Compound  Symmetry  Method  E_form [eV atom⁻¹]
Nb₁₃VAlB₃₀  P6̄m2, hexagonal  DFT-r2SCAN  -0.70